1. SiO2 on the {0001} faces of 4H-SiC, Si atom (bonded to 3 O at 1.60 to 1.61 Å and 1 F at 1.60 Å; bonded to the added F; 2.6 Å into the amorphous SiO2 from the interface at the Si face (0001) of 4H-SiC) at an O vacancy with added F (charge 0; spin moment 1 μB; 1.0 Å into the amorphous SiO2 from the interface at the Si face (0001) of 4H-SiC) in a stack: hybrid DFT (HSE06) (remark: one small model of the interface) q_Si (IAO, ground state) 1.89 e